DFT results

With HSE06, we obtain for a Ga substitutional on Hf paired with an Y substitutional on Zr (GaHf–YZr) in HfZrO4 (space group Pc) (polar orthorhombic phase, Hf and Zr in alternate (001) planes, charge -1, spin 1/2, about C1 symmetry, nucleus: Y with 8 O at 2.13 to 3.05 Å, part of the defect, 2.42 Å from the atom with the most spin) (remark: this charge is never the stable one; the isotropic part lacks core polarization) a ⁸⁹Y Fermi contact coupling a_iso of 1.47 MHz and an Y-89 axial HFCC b (A∥ = a_iso + 2b) of -0.49 MHz.
With HSE06, we obtain for a Ge substitutional on Y paired with a missing Y atom (GeY–VY) in bixbyite Y2O3 (charge -1, spin 1/2, on the Y site with 6 O at a mean 2.28 Å and the Y site with 6 O at a mean 2.28 Å, about C1 symmetry, nucleus: Y with 6 O at 2.20 to 2.49 Å, 2.21 Å from the atom with the most spin) (remark: this charge is never the stable one; the isotropic part lacks core polarization) a ⁸⁹Y Fermi contact coupling a_iso of 8.65 MHz and an Y-89 axial HFCC b (A∥ = a_iso + 2b) of -0.11 MHz.